First-principles data

Q: What does PBEsol give for CdPb3F8 [Pm-3m]?
A: The hole effective mass (harmonic mean over directions) is 2.321 m0, the Hill-averaged shear modulus GH is 25.12 GPa, the Young's modulus (Voigt–Reuss–Hill average) is 68.55 GPa, the highest Γ-point phonon frequency of the simulation cell is 342.7 cm^-1, the alloy formation enthalpy from the Fm-3m parent compounds PbF2 and CdF2 is 10.13 meV/atom and the Poisson's ratio from the Hill-averaged bulk and shear moduli is 0.364.

Task: estimate the PBE result for HfSnC2 [P-4m2].
Answer: hole effective mass (harmonic mean over directions) 0.583 m0

Task: estimate the GLLB-SC result for K2HgO2 [I4/mmm] (remark: doubtful).
Answer: hole effective mass (harmonic mean over directions) 3.249 m0

Task: estimate the r2SCAN result for tetragonal PbTiO3 [P4mm] ((001) plane strained biaxially by +2%).
Answer: hole effective mass (harmonic mean over directions) 0.519 m0, strain energy Es 4.003 meV/atom and direction-averaged in-plane stress σip (positive for tension) 2.905 GPa

Task: estimate the PBEsol result for B2AsSb [R3m] (at 4 GPa).
Answer: hole effective mass (harmonic mean over directions) 0.226 m0

Q: What does LDA give for InAl2P2As [I-4m2]?
A: The hole effective mass (harmonic mean over directions) is 0.231 m0.

Task: estimate the WC result for zinc-blende CdSe [F-43m] (+2.4% biaxial strain in the (111) plane).
Answer: hole effective mass (harmonic mean over directions) 0.228 m0
Measurements on unstrained CdSe (P63mc) find a hole mass of 0.6 m_e.

Q: What does WC give for wurtzite AlN?
A: The hole effective mass (harmonic mean over directions) is 0.681 m0.

Task: estimate the r2SCAN result for wurtzite CdS.
Answer: hole effective mass (harmonic mean over directions) 0.381 m0
As measured, CdS (P63mc) has a hole mass of 0.8 m_e (300 K).

Q: What does PBE give for RbLuS2 [R-3m]?
A: The hole effective mass (harmonic mean over directions) is 0.512 m0.

Q: What does LDA give for Na4IBr3 [Pm-3m]?
A: The hole effective mass (harmonic mean over directions) is 0.782 m0, the Hill-averaged shear modulus GH is 13.14 GPa, the Young's modulus (Voigt–Reuss–Hill average) is 33.57 GPa, the highest Γ-point phonon frequency of the simulation cell is 207.2 cm^-1, the alloy formation enthalpy from the Fm-3m parent compounds NaI and NaBr is 19.64 meV/atom and the Poisson's ratio from the Hill-averaged bulk and shear moduli is 0.277.

Q: What does PBE give for MgZnO2 [P-4m2]?
A: The hole effective mass (harmonic mean over directions) is 0.807 m0.

Q: What does LDA give for KO3Br [R3m]?
A: The hole effective mass (harmonic mean over directions) is 1.044 m0.

Q: What does LDA give for BeWO4 [F-43m] (remark: doubtful)?
A: The hole effective mass (harmonic mean over directions) is 2.313 m0.

Task: estimate the r2SCAN result for half-Heusler ZrCoAs.
Answer: hole effective mass (harmonic mean over directions) 1.179 m0, Hill-averaged shear modulus GH 89.48 GPa, Young's modulus (Voigt–Reuss–Hill average) 227.1 GPa, c11 298.0 GPa and c12 96.70 GPa

Task: estimate the r2SCAN result for InB3N4 [P-43m] (+1.5% (001) biaxial strain, out-of-plane dimension fixed).
Answer: hole effective mass (harmonic mean over directions) 0.871 m0, strain energy Es 6.690 meV/atom and direction-averaged in-plane stress σip (positive for tension) 9.191 GPa